Simulation summary

* CaPdIn in Pnma, orthorhombic, (100)-oriented surface, terminated by Ca over In: r2SCAN mean tensile surface stress (τ$_{11}$ + τ$_{22}$)/2 0.9 N/m
* L21 PrAu2In, (111) surface, Au termination above Pr: r2SCAN work function 4.03 eV
* Ca$_{3}$AsCl$_{3}$ in Pm$\bar{3}$m, cubic, missing Ca atom, Δμ at the growth limit of lowest defect ΔH$_{f}$: r²SCAN+rVV10 with HSE06 band edges (remark: further charges may be stable) formation energy ΔE$_{f}$ with the Fermi level at the center of the bandgap 1.67 eV
* MgZrIrIn in F$\bar{4}$3m, cubic, missing Zr atom, Δμ at the growth limit of lowest defect ΔH$_{f}$: r²SCAN with HSE06 band edges (remark: further charges may be stable) defect formation energy of the -4 charge state for E$_{F}$ at the valence band edge 1.12 eV